[ωB97X-D3(BJ)] reaction of NbI5 with Si2H6 to form Nb(SiH3)I4 and SiH3I in the gas phase: d(Nb-I) for the reacting bond of reactant 1 = 2.60 angstrom, Mayer bond order in reactant 1 of the Nb–I bond involved in the reaction = 1.27, q(Nb) (Hirshfeld, reactant 1) = 0.46 e, length of the Si-Si bond of the second reactant that undergoes reaction = 2.33 angstrom, second-reactant Si–Si Mayer bond order for the bond that reacts = 0.95, q_Hirshfeld(Si) at the reaction site in reactant 2 = 0.2 e
[ωB97X-D3(BJ)] exit-channel complex of the gas-phase NbI5 + AlCl3 → NbClI4 + AlCl2I ligand exchange, singlet: interatomic distance R(Nb-I) for the bond cleaved during the reaction = 5.21 angstrom, Mayer bond order for the niobium–iodine bond that undergoes cleavage in the reaction = 0.00, interatomic distance R(Al-Cl) for the bond cleaved during the reaction = 2.22 angstrom, Mayer bond order for the aluminum–chlorine bond that undergoes cleavage in the reaction = 0.73, distance between the Nb and Cl atoms that become bonded in the reaction = 2.62 angstrom, Nb-Cl Mayer bond order (bond formed by the reaction) = 0.56
[ωB97X-D3(BJ)] the transition state of the gas-phase protolysis NbI5 + HCl → NbClI4 + HI, singlet path: Nb-I distance (breaking bond) = 2.97 angstrom, Mayer bond index of the breaking Nb···I bond = 0.66, H-Cl distance (breaking bond) = 1.65 angstrom, Mayer bond index of the breaking H···Cl bond = 0.34, Nb···Cl separation in the nascent bond = 2.55 angstrom, Nb–Cl Mayer bond order (forming bond) = 0.71
[ωB97X-D3(BJ)] transition state for the gas-phase protolysis reaction NbI5 + N2H4 → Nb(NH2NH)I4 + HI, singlet path, step 2 of 2: interatomic distance R(Nb-I) for the bond cleaved during the reaction = 4.73 angstrom, Mayer bond order for the niobium–iodine bond that undergoes cleavage in the reaction = 0.04, interatomic distance R(H-N) for the bond cleaved during the reaction = 1.55 angstrom, Mayer bond order for the hydrogen–nitrogen bond that undergoes cleavage in the reaction = 0.15, distance between the Nb and N atoms that become bonded in the reaction = 2.04 angstrom, Nb-N Mayer bond order (bond formed by the reaction) = 1.39
[ωB97X-D3(BJ)] the gas-phase protolysis NbI5 + HCl → NbClI4 + HI: d(Nb-I) for the reacting bond of reactant 1 = 2.60 angstrom, Mayer bond order in reactant 1 of the Nb–I bond involved in the reaction = 1.27, q(Nb) (Hirshfeld, reactant 1) = 0.46 e, d(H–Cl) of the reacting bond in the second reactant = 1.28 angstrom, Mayer bond order of the second reactant's reacting hydrogen–chlorine bond = 0.99
[ωB97X-D3(BJ)] NbI5 + Si2H6 → NbHI4 + SiH3SiH2I (gas-phase ligand exchange): d(Nb-I) for the reacting bond of reactant 1 = 2.60 angstrom, Mayer bond order in reactant 1 of the Nb–I bond involved in the reaction = 1.27, q(Nb) (Hirshfeld, reactant 1) = 0.46 e, d(Si–H) of the reacting bond in the second reactant = 1.49 angstrom, Mayer bond order of the second reactant's reacting silicon–hydrogen bond = 0.95, q_Hirshfeld(Si) at the reaction site in reactant 2 = 0.2 e
[ωB97X-D3(BJ)] NbI5 + Zn(C2H5)2 → Nb(C2H5)I4 + Zn(C2H5)I (gas-phase ligand exchange): d(Nb-I) for the reacting bond of reactant 1 = 2.60 angstrom, Mayer bond order in reactant 1 of the Nb–I bond involved in the reaction = 1.27, q(Nb) (Hirshfeld, reactant 1) = 0.46 e, d(Zn–C) of the reacting bond in the second reactant = 1.96 angstrom, Mayer bond order of the second reactant's reacting zinc–carbon bond = 0.97, Hirshfeld atomic charge q(Zn) in the second reactant = 0.48 e
[ωB97X-D3(BJ)] gaseous NbI⁺, quartet, cation of: niobium monoiodide: d(Nb–I) = 2.500 angstrom
[ωB97X-D3(BJ)] the gas-phase ligand exchange NbI5 + SiH2Cl2 → NbClI4 + SiH2ClI: d(Nb-I) for the reacting bond of reactant 1 = 2.60 angstrom, Mayer bond order in reactant 1 of the Nb–I bond involved in the reaction = 1.27, q(Nb) (Hirshfeld, reactant 1) = 0.46 e, d(Si–Cl) of the reacting bond in the second reactant = 2.04 angstrom, Mayer bond order of the second reactant's reacting silicon–chlorine bond = 1.18, Hirshfeld atomic charge q(Si) in the second reactant = 0.35 e
[ωB97X-D3(BJ)] pre-reaction complex of the gas-phase insertion NbI5 + SiH2 → Nb(SiH2I)I4, singlet: interatomic distance R(Nb-I) for the bond cleaved during the reaction = 2.83 angstrom, Mayer bond order for the niobium–iodine bond that undergoes cleavage in the reaction = 0.74, distance between the Nb and Si atoms that become bonded in the reaction = 3.23 angstrom, Nb-Si Mayer bond order (bond formed by the reaction) = 0.31, distance between the Si and I atoms that become bonded in the reaction = 2.59 angstrom, Si-I Mayer bond order (bond formed by the reaction) = 0.77
[ωB97X-D3(BJ)] the gas-phase ligand exchange NbF5 + SiH2I2 → NbF4I + SiH2FI: Nb–I internuclear separation for the new bond in the first-listed product = 2.59 angstrom, Mayer bond order of the new Nb-I bond in the first product = 1.23, Hirshfeld atomic charge of niobium in product 1 = 0.98 e, r(Si–F) for the bond formed in the second product = 1.60 angstrom, Mayer bond order of the new Si-F bond in the second product = 1.11, Hirshfeld atomic charge of Si in the second reaction product = 0.39 e